Cd4Co in Ibam; PET-OMat-S (machine-learned potential); enthalpy of formation 0.1 eV per atom